Computed values

| Formula | Space group | Functional | Mean free path of electrons at 300 K [nm] |
|---|---|---|---|
| MnP-type NiSi | Pnma | phonons alone in PBEsol, at 300 K | 15.1 |
| Ca3Al2Ge2 | Immm, no. 71 | phonons alone in PBEsol, at 300 K | 9.3 |
| BaRu2P2 | I4/mmm | phonons alone in PBEsol, at 300 K | 12.3 |
| zeta′-Au5Sn | - | phonons alone in PBEsol, at 300 K | 10.2 |
| ThB6 | Pm-3m | phonons alone in PBEsol, at 300 K | 17.6 |
| Nb2GaSb3 | P-4m2, no. 115 | phonons alone in r²SCAN, at 300 K | 10.9 |
| LaCoC2 | Amm2, no. 38 | phonons alone in PBEsol, at 300 K | 4.7 |
| Ca4Cd3 | I4/mmm, no. 139 | phonons alone in PBEsol, at 300 K | 9.3 |
| ZrTi2O | Cmmm, no. 65 | phonons alone in PBEsol, at 300 K | 5.5 |
| Na3Ir4Ge4 | I-43m | phonons alone in PBEsol, at 300 K | 3.4 |
| Be2Zn2P3 | I-4m2, no. 119 | phonons alone in PBEsol, at 300 K | 6.0 |
| LuCoC2 | P4/nmm, no. 129 | phonons alone in PBEsol, at 300 K | 16.1 |
| LiPt | P-6m2, no. 187 | phonons alone in PBEsol, at 300 K | 24.5 |
| SrTaN2 | P63/mmc, no. 194 | phonons alone in PBEsol, at 300 K | 3.3 |
| PtAlO2 | R-3m, no. 166 | phonons alone in PBEsol, at 300 K | 42.7 |
| fluorite-type LaH2 | Fm-3m | phonons alone in PBEsol, at 300 K | 10.8 |
| TlCu2Se2 | I4/mmm | phonons alone in PBEsol, at 300 K | 6.7 |
| ScZrTcPt | F-43m, no. 216 | phonons alone in r²SCAN, at 300 K | 24.1 |
| LuSnGe | Cmcm, no. 63 | phonons alone in PBEsol, at 300 K | 9.6 |
| Hf2PdSb3 | P-4m2 | phonons alone in r²SCAN, at 300 K | 5.1 |
| NaTi2CO2 | P-3m1, no. 164 | phonons alone in PBEsol, at 300 K | 7.1 |
| Pd5AlP | P4/mmm | phonons alone in PBEsol, at 300 K | 26.7 |
| LiPt2Cu | Pmm2, no. 25 | phonons alone in PBEsol, at 300 K | 17.8 |
| LaMgSiAs | P-3m1, no. 164 | phonons alone in PBEsol, at 300 K | 9.0 |
| IrGe | Pnma | phonons alone in PBEsol, at 300 K | 3.3 |
| WBe2 | Fd-3m | phonons alone in PBEsol, at 300 K | 28.1 |
| Ba2Cd | I4/mmm, no. 139 | phonons alone in PBEsol, at 300 K | 4.8 |
| tetradymite-type Hf2PTe2 | R-3m | phonons alone in PBEsol, at 300 K | 6.2 |
| Pt2ZrAl | P63/mmc, no. 194 | phonons alone in PBEsol, at 300 K | 6.3 |
| PdAg2S | Cmcm, no. 63 | phonons alone in PBEsol, at 300 K | 11.9 |
| TcRh5 | P-6m2, no. 187 | phonons alone in PBEsol, at 300 K | 4.9 |
| ThIrGe | P-62m, no. 189 | phonons alone in PBEsol, at 300 K | 11.9 |